Sr6IrRh (Amm2), neutral C interstitial, 24-atom cell | DFT (r2SCAN) | maximum host-atom displacement Δr_max 0.706 Å
Rh2PdSi2 (P4/mbm, tetragonal), Si_Rh× defect, 30-atom cell | DFT (PBEsol) | maximum host-atom displacement Δr_max 0.241 Å
Ti2TaFe (P4/mmm), neutral C interstitial, 32-atom cell | DFT (r2SCAN) | maximum host-atom displacement Δr_max 0.088 Å
SrMg4AgZn2 (R-3m, rhombohedral), Zn_i× defect, 32-atom cell | DFT (PBEsol) | maximum host-atom displacement Δr_max 0.737 Å
La2InGe (Amm2, orthorhombic), Vac_Ge× defect, 28-atom cell | DFT (r2SCAN) | maximum host-atom displacement Δr_max 0.157 Å
PdSbF6 (Fm-3m, cubic), Pd_i× defect, 32-atom cell | DFT (r2SCAN) | maximum host-atom displacement Δr_max 0.023 Å
Ti2Ta5 (I4/mmm, tetragonal), C_i× defect, 35-atom cell | DFT (r2SCAN) (remark: doubtful: the cell's symmetry or starting geometry may have kept it from a lower structure) | maximum host-atom displacement Δr_max 0.229 Å
MnCo5Al4 (P4/mmm, tetragonal), C_i× defect, 40-atom cell | DFT (r2SCAN) (remark: doubtful) | maximum host-atom displacement Δr_max 0.293 Å